Simulation summary

1. Ga1 Mg3 Zn8 (Cm), neutral V_Mg (next to 1 Ga, 3 Mg and 12 Zn), 36-atom supercell: DFT-r2SCAN D(E) averaged from about 0.4 eV below to about 0.4 eV above E_F 0.283 states/eV per atom
2. kesterite Cu2ZnSnSe4, Na_Cu (site 2 of 2), 1/10 substitution: PBE0-1/3+SOC calculated largest eigenvalue gap in the neighborhood of the Fermi level 2.235 eV, calculated E_LUMO − E_HOMO 2.235 eV [observed: undoped Cu2ZnSnSe4 (tetragonal, I-4): band gap = 1.0 eV]
3. stannite Cu2HgSiTe4 (I-42m), As_Te, 1/16 substitution: DFT-HSE06 calculated largest eigenvalue gap in the neighborhood of the Fermi level 0.799 eV, calculated E_LUMO − E_HOMO 0.000 eV
4. Au3 In3 S3 Se1 Te2 (Cm): DFT-r2SCAN (remark: doubtful: this method may have relaxed the cell to another structure than the given one) mean atomic volume 28.9 Å3/atom